Al1 Be1 H1 O5 Si1 in P21/c
functional: DFT (r2SCAN)
bulk modulus B: 158 GPa
observed: bulk modulus 159 GPa (euclase, single crystal, isothermal, pressure derivative assumed 4, static compression)

Ga1 Ir1 Ti6 in Pm-3
functional: the RPA on formation and cohesion (on r²SCAN's orbitals)
atomisation energy per atom within the random phase approximation (RPA): 5.06 eV atom⁻¹

Mg1 Rh1 Sb1 in F-43m, (111) facet
functional: DFT (r2SCAN)
surface energy γ: 0.98 J/m^2

ordered Mg0.5Cd0.5Te0.75Se0.25 in Cmm2
functional: hybrid DFT (HSE06)
calculated direct band gap: 2.20 eV

pyrite-type MgSe2
functional: r²SCAN+rVV10
volume per atom: 22.2 A^3/atom

Ca3 Mo1 O6 in R-3, (01-12) facet
functional: DFT (r2SCAN)
surface energy γ: 1.05 J/m^2

Al1 Ca3 Sb3 in Pnma
functional: DFT (r2SCAN)
D_calc: 4.09 g cm⁻³
energy above the convex hull of competing phases: -16 meV per atom
cohesive energy of the solid: 3.52 eV atom⁻¹
observed: density 4.14 g/cm³ (orthorhombic, calculated from X-ray cell)

Zn3Al2S6 in R3
functional: hybrid DFT (HSE06)
calculated band gap Eg: 3.71 eV